Calculated properties

With DFT (PBEsol), we obtain for tetragonal Hg2AgInSe4 (I-42m, No. 121) (remark: doubtful) a lattice thermal conductivity (κxx + κyy + κzz)/3 at room temperature of 0.924 W m⁻¹ K⁻¹, a lattice thermal conductivity perpendicular to the c axis at room temperature of 0.962 W m⁻¹ K⁻¹, a κph ∥ c at room temperature of 0.849 W m⁻¹ K⁻¹ and an average κL at room temperature (isotopically pure) of 0.926 W m⁻¹ K⁻¹. Calculations on KGeH3 (P21/m) with r2SCAN+D3(BJ)-ATM yield a hole effective mass (harmonic mean over directions) of 1.256 mₑ. With hybrid DFT (HSE06), we obtain for cubic HfIrPdIn (F-43m, No. 216) an incompressibility of 184 GPa. Calculations on rhombohedral MgZn6Se5Te2 (R3m, No. 160) with hybrid DFT (HSE06) yield a theoretical E_gap of 1.24 eV.